When the Co_Cu defect in Rh₂Cu [P3̄m1] (substitution level 1/9) is calculated with HSE06 hybrid DFT (remark: doubtful: the cells may be in different spin or electronic states, so their differences needn't come from the stated change), the ΔE_sub is -1.09 eV.